Calculated properties

crystal & symmetry & case & method & defect formation energy [eV] \\
\hline
Fr4AuBr3 & Cmmm & V_Au[0] center, 32-atom supercell, referenced to the pure elements & r²SCAN+rVV10 & 0.50 \\
RuIr6Ga & P4/mmm & B_i[0] center, 32-atom supercell, referenced to the pure elements & r²SCAN+D3(BJ)+SOC & 0.55 \\